Computed values

Task: estimate the binary-encounter-Bethe (BEB) theory on G0W0 levels//ωB97X-D3(BJ) result for gaseous CF2 (name: difluorocarbene) (remark: not checked against measurements).
Answer: total electron-impact ionization cross section Q_ion(15 eV) 0.161 Å², total electron-impact ionization cross section Q_ion(20 eV) 0.557 Å², total electron-impact ionization cross section Q_ion(30 eV) 1.72 Å², total electron-impact ionization cross section Q_ion(50 eV) 3.07 Å², total electron-impact ionization cross section Q_ion(70 eV) 3.65 Å² and total electron-impact ionization cross section Q_ion(100 eV) 3.92 Å²

Q: What does binary-encounter-Bethe (BEB) theory on G0W0 levels//ωB97X-D3(BJ) give for gaseous OF (name: oxygen monofluoride) (remark: not checked against measurements)?
A: The total electron-impact ionization cross section Q_ion(15 eV) is 0.0611 Å², the total electron-impact ionization cross section Q_ion(20 eV) is 0.349 Å², the total electron-impact ionization cross section Q_ion(30 eV) is 1.17 Å², the total electron-impact ionization cross section Q_ion(50 eV) is 2.14 Å², the total electron-impact ionization cross section Q_ion(70 eV) is 2.57 Å² and the total electron-impact ionization cross section Q_ion(100 eV) is 2.78 Å².

Q: What does binary-encounter-Bethe (BEB) theory on G0W0 levels//ωB97X-D3(BJ) give for gaseous BMe(OH)2 (name: dihydroxy(methyl)borane) (remark: not checked against measurements)?
A: The total electron-impact ionization cross section Q_ion(15 eV) is 0.534 Å², the total electron-impact ionization cross section Q_ion(20 eV) is 2.29 Å², the total electron-impact ionization cross section Q_ion(30 eV) is 5.13 Å², the total electron-impact ionization cross section Q_ion(50 eV) is 7.75 Å², the total electron-impact ionization cross section Q_ion(70 eV) is 8.53 Å² and the total electron-impact ionization cross section Q_ion(100 eV) is 8.58 Å².

Q: What does binary-encounter-Bethe (BEB) theory on G0W0 levels//ωB97X-D3(BJ) give for gaseous BOBr (name: bromooxoboron) (remark: not checked against measurements)?
A: The total electron-impact ionization cross section Q_ion(15 eV) is 0.528 Å², the total electron-impact ionization cross section Q_ion(20 eV) is 2.06 Å², the total electron-impact ionization cross section Q_ion(30 eV) is 4.23 Å², the total electron-impact ionization cross section Q_ion(50 eV) is 6.13 Å², the total electron-impact ionization cross section Q_ion(70 eV) is 6.59 Å² and the total electron-impact ionization cross section Q_ion(100 eV) is 6.48 Å².